First-principles data

r²SCAN run on LuAu3Al7 [R-3c, No. 167] finished: reflectivity for light of wavelength 450 nm = 59 %, reflectivity for light of wavelength 550 nm = 58 %, reflectivity for light of wavelength 633 nm = 58 %, reflectivity for light of wavelength 650 nm = 58 %
r²SCAN run on Cr5Al8 [R3m, No. 160] finished: reflectivity for light of wavelength 450 nm = 54 %, reflectivity for light of wavelength 550 nm = 55 %, reflectivity for light of wavelength 633 nm = 55 %, reflectivity for light of wavelength 650 nm = 55 %
r²SCAN run on Ba4Mg3Ag [P4/mmm, No. 123] finished: reflectivity for light of wavelength 450 nm = 51 %, reflectivity for light of wavelength 550 nm = 48 %, reflectivity for light of wavelength 633 nm = 41 %, reflectivity for light of wavelength 650 nm = 40 %
r²SCAN run on La2W2N5 [P4/mmm, No. 123] finished: reflectivity for light of wavelength 450 nm = 34 %, reflectivity for light of wavelength 550 nm = 37 %, reflectivity for light of wavelength 633 nm = 35 %, reflectivity for light of wavelength 650 nm = 35 %
r²SCAN run on Ni3Pt2Al4 [C2/m, No. 12] finished: reflectivity for light of wavelength 450 nm = 43 %, reflectivity for light of wavelength 550 nm = 49 %, reflectivity for light of wavelength 633 nm = 55 %, reflectivity for light of wavelength 650 nm = 56 %
r²SCAN run on Sr3Ag7In2 [R-3m, No. 166] finished: reflectivity for light of wavelength 450 nm = 70 %, reflectivity for light of wavelength 550 nm = 74 %, reflectivity for light of wavelength 633 nm = 77 %, reflectivity for light of wavelength 650 nm = 77 %
r²SCAN run on La3PtN [Pnma] finished: reflectivity for light of wavelength 450 nm = 27 %, reflectivity for light of wavelength 550 nm = 45 %, reflectivity for light of wavelength 633 nm = 51 %, reflectivity for light of wavelength 650 nm = 52 %
r²SCAN run on Sc4Ni2Cu [R-3m] finished: reflectivity for light of wavelength 450 nm = 42 %, reflectivity for light of wavelength 550 nm = 38 %, reflectivity for light of wavelength 633 nm = 45 %, reflectivity for light of wavelength 650 nm = 45 %
r²SCAN run on La2Mg3Ni2In [Cm, No. 8] finished: reflectivity for light of wavelength 450 nm = 58 %, reflectivity for light of wavelength 550 nm = 59 %, reflectivity for light of wavelength 633 nm = 58 %, reflectivity for light of wavelength 650 nm = 58 %
r²SCAN run on YNi5B2 [Immm, No. 71] finished: reflectivity for light of wavelength 450 nm = 58 %, reflectivity for light of wavelength 550 nm = 60 %, reflectivity for light of wavelength 633 nm = 64 %, reflectivity for light of wavelength 650 nm = 65 %
r²SCAN run on MoAl6 [Cmcm, No. 63] finished: reflectivity for light of wavelength 450 nm = 56 %, reflectivity for light of wavelength 550 nm = 53 %, reflectivity for light of wavelength 633 nm = 54 %, reflectivity for light of wavelength 650 nm = 54 %
r²SCAN run on La2Ga3Si [Fmmm] finished: reflectivity for light of wavelength 450 nm = 43 %, reflectivity for light of wavelength 550 nm = 44 %, reflectivity for light of wavelength 633 nm = 57 %, reflectivity for light of wavelength 650 nm = 59 %